DFT results

Compound, Symmetry, Functional, Result
Ag5In2Sn, I4/mmm, DFT-r2SCAN, mean Bader charge (Ag) -0.16 e; mean Bader charge (In) 0.31 e; mean Bader charge (Sn) 0.20 e
Ni2P2Se3S3, P1, r2SCAN+rVV10, mean Bader charge (Ni) 0.77 e; mean Bader charge (P) 0.77 e; mean Bader charge (Se) -0.33 e; mean Bader charge (S) -0.69 e
Ba2AuZnGe2, P-6m2, DFT-r2SCAN, mean Bader charge (Ba) 1.30 e; mean Bader charge (Au) -0.93 e; mean Bader charge (Zn) -0.10 e; mean Bader charge (Ge) -0.79 e
ScHfNi4, F-43m, DFT-r2SCAN, mean Bader charge (Sc) 1.50 e; mean Bader charge (Hf) 1.43 e; mean Bader charge (Ni) -0.73 e
Tb2Fe17C3, R-3m, DFT-r2SCAN, mean Bader charge (Tb) 1.66 e; mean Bader charge (Fe) 0.05 e; mean Bader charge (C) -1.41 e
Zr3ZnN, Pm-3m, DFT-r2SCAN, mean Bader charge (Zr) 1.18 e; mean Bader charge (Zn) -1.41 e; mean Bader charge (N) -2.13 e
KGaGeTe3, Cmcm, r2SCAN+rVV10, mean Bader charge (K) 0.81 e; mean Bader charge (Ga) 0.64 e; mean Bader charge (Ge) 0.50 e; mean Bader charge (Te) -0.65 e
C14H8N2O6U, P-1, r2SCAN+rVV10, mean Bader charge (N) -0.51 e; mean Bader charge (H) 0.09 e; mean Bader charge (U) 3.10 e; mean Bader charge (C) 0.28 e; mean Bader charge (O) -1.13 e
Ti, Fmmm, DFT-r2SCAN, mean Bader charge (Ti) 0.00 e
NbW8, I4/mmm, DFT-r2SCAN, mean Bader charge (Nb) 0.81 e; mean Bader charge (W) -0.10 e
C6H4CrErNO6, P212121, r2SCAN+rVV10, mean Bader charge (N) -1.33 e; mean Bader charge (H) 0.10 e; mean Bader charge (Er) 2.29 e; mean Bader charge (Cr) 2.20 e; mean Bader charge (C) 0.46 e; mean Bader charge (O) -1.06 e
La2WO6, C2/c, DFT-r2SCAN, mean Bader charge (La) 2.20 e; mean Bader charge (W) 3.04 e; mean Bader charge (O) -1.24 e
PdPt3, Cmmm, DFT-r2SCAN, mean Bader charge (Pd) 0.16 e; mean Bader charge (Pt) -0.05 e
Ca2RuRhGe2, P-4m2, DFT-r2SCAN, mean Bader charge (Ca) 1.35 e; mean Bader charge (Ru) -0.64 e; mean Bader charge (Rh) -0.78 e; mean Bader charge (Ge) -0.64 e
Cs2ZrAs2, Ibam, r2SCAN+rVV10, mean Bader charge (Cs) 0.74 e; mean Bader charge (Zr) 1.70 e; mean Bader charge (As) -1.59 e
KSc2InS4, P-6m2, DFT-r2SCAN, mean Bader charge (K) 0.80 e; mean Bader charge (Sc) 1.88 e; mean Bader charge (In) 0.70 e; mean Bader charge (S) -1.31 e
Ba2Ag2TeSe2, C2/m, r2SCAN+rVV10, mean Bader charge (Ag) 0.19 e; mean Bader charge (Ba) 1.42 e; mean Bader charge (Te) -1.02 e; mean Bader charge (Se) -1.10 e
BaPt2ZnAl, I-4m2, DFT-r2SCAN, mean Bader charge (Ba) 1.28 e; mean Bader charge (Pt) -1.75 e; mean Bader charge (Zn) 0.43 e; mean Bader charge (Al) 1.79 e
C13H10N4O, P-1, r2SCAN+rVV10, mean Bader charge (C) 0.43 e; mean Bader charge (H) 0.07 e; mean Bader charge (O) -1.20 e; mean Bader charge (N) -1.29 e
Sr2Ag4Sn3Bi, P-4m2, DFT-r2SCAN, mean Bader charge (Sr) 1.44 e; mean Bader charge (Ag) -0.51 e; mean Bader charge (Sn) -0.21 e; mean Bader charge (Bi) -0.21 e
Cs2HgU2Te6, C2/m, r2SCAN+rVV10, mean Bader charge (Cs) 0.78 e; mean Bader charge (Hg) 0.25 e; mean Bader charge (U) 1.80 e; mean Bader charge (Te) -0.90 e
DyRu4B4, I41/acd, DFT-r2SCAN, mean Bader charge (Dy) 1.70 e; mean Bader charge (Ru) -0.18 e; mean Bader charge (B) -0.24 e
Hf4NbIr3, I4/mmm, DFT-r2SCAN, mean Bader charge (Hf) 1.52 e; mean Bader charge (Nb) -0.28 e; mean Bader charge (Ir) -1.93 e
La2MnPt4Ge3, P-4m2, DFT-r2SCAN, mean Bader charge (La) 1.65 e; mean Bader charge (Mn) 0.79 e; mean Bader charge (Pt) -1.19 e; mean Bader charge (Ge) 0.22 e